First-principles data

formula	case	theory	remark	phonon thermal conductivity normal to the c-axis at room temperature [W/m·K]	c-axis lattice thermal conductivity κ_L at room temperature [W/m·K]
4H-silicon carbide	Cl_C center, 4H phase, C h-site, charge state 0, spin moment 1 μ_B per defect, defect density 1e20 cm^-3	r2SCAN + T-matrix and Boltzmann transport	this method missed its lab check; leaves out scattering by the defect's spin or reorientation	228	198